Computed values

DFT (r2SCAN) run on Ba2CuAu6Ge (R-3m) finished: permittivity at 633 nm (ε1) = -3.0, permittivity at 633 nm (ε2) = 12
DFT (r2SCAN) run on GaMn2Ni martensite (I-4m2) finished: permittivity at 633 nm (ε1) = 5.0, permittivity at 633 nm (ε2) = 23
DFT (r2SCAN) run on AuLaPdSn2 (I-4m2) finished: permittivity at 633 nm (ε1) = 0.44, permittivity at 633 nm (ε2) = 16
DFT (r2SCAN) run on PdS3Y4 (Cmmm) finished: permittivity at 633 nm (ε1) = 0.24, permittivity at 633 nm (ε2) = 9.3
DFT (r2SCAN) run on La4IrSn3 (Pmm2) finished: permittivity at 633 nm (ε1) = 4.0, permittivity at 633 nm (ε2) = 16
DFT (r2SCAN) run on Au3Ba2Zn (Fmmm) finished: permittivity at 633 nm (ε1) = -3.1, permittivity at 633 nm (ε2) = 15
DFT (r2SCAN) run on Ir7Y2 (R-3m) finished: permittivity at 633 nm (ε1) = -9.9, permittivity at 633 nm (ε2) = 32
DFT (r2SCAN) run on Ge3LaPd2 (I4/mmm) finished: permittivity at 633 nm (ε1) = -2.2, permittivity at 633 nm (ε2) = 13
DFT (r2SCAN) run on BaGa2NiZn (P4/mmm) finished: permittivity at 633 nm (ε1) = 4.0, permittivity at 633 nm (ε2) = 30
DFT (r2SCAN) run on CoIrNiV (Pmmm) finished: permittivity at 633 nm (ε1) = -1.6, permittivity at 633 nm (ε2) = 52
DFT (r2SCAN) run on SrLaMg2 (P4/mmm) finished: permittivity at 633 nm (ε1) = -5.9, permittivity at 633 nm (ε2) = 14
r²SCAN+rVV10 run on Br2La4OsPt (P2/m) finished: permittivity at 633 nm (ε1) = 4.9, permittivity at 633 nm (ε2) = 8.4